Simulation summary

Task: estimate the HSE06 + SOC result for conduction electrons in monoclinic Ga2Se2S [No. 9].
Answer: Seebeck coefficient at 300 K and a carrier concentration of 1e+18 cm⁻³ -301 μV K⁻¹, Seebeck coefficient at 300 K and a carrier concentration of 1e+19 cm⁻³ -126 μV K⁻¹ and Seebeck coefficient at 300 K and a carrier concentration of 1e+20 cm⁻³ -36 μV K⁻¹

Task: estimate the r2SCAN + SOC result for hole carriers in B20-type RhGe (remark: The undoped crystal's own electrons and holes change the coefficient by 10 μV/K or more up to 10²¹ per cm³ at 300 K, up to 10²¹ at 600 K and up to 10²¹ at 900 K, and the second set's often at heavier doping and lower temperature too. Those values hang on the overlap, and on giving electrons and holes the same relaxation time. HSE06 gives these bands no gap).
Answer: Seebeck coefficient at 300 K and a carrier concentration of 1e+18 cm⁻³ 19 μV K⁻¹, Seebeck coefficient at 300 K and a carrier concentration of 1e+19 cm⁻³ 19 μV K⁻¹, Seebeck coefficient at 300 K and a carrier concentration of 1e+20 cm⁻³ 22 μV K⁻¹ and Seebeck coefficient at 300 K and a carrier concentration of 1e+21 cm⁻³ 38 μV K⁻¹